DFT results

DFT (LDA) predicts that Nb2Mo (001) (space group I4/mmm) (4.9 Å thick) has a DOS near EF (about ±0.2 eV) of 0.870 states/eV per atom.